First-principles data

crystal & space group & functional & visible light transmittance of a 10 nm film [%] & spectral width of the hyperbolic regime [eV] & average interband ε₂ between 800 and 2500 nm \\
\hline
Ba3Sr2Au4Zn2 & P-3m1, #164 & r2SCAN+rVV10 & 49 & 0.00 & 33 \\